DFT results

1. vacant N site near the interface of SiO$_{2}$ on both polar faces of Al$_{0.25}$Ga$_{0.75}$N, 5.8 Å into the Al$_{0.25}$Ga$_{0.75}$N from interface 2 (N-face (000-1) Al$_{0.25}$Ga$_{0.75}$N against SiO$_{2}$), site bonded to 2 Al + 2 Ga: HSE06 (remark: one site in one model; a metastable level; includes a wider rearrangement of the stack; this method missed its lab check) Fermi level position above the Al$_{0.25}$Ga$_{0.75}$N VBM where the stable charge state changes between +2 and +1 0.72 eV, CTL (+2/+1) depth below the Al$_{0.25}$Ga$_{0.75}$N CBM 3.00 eV, (+2/+1) charge transition level above the a-SiO$_{2}$ VBM 1.68 eV, depth of the (+2/+1) defect level below the conduction band edge of amorphous SiO$_{2}$ 5.79 eV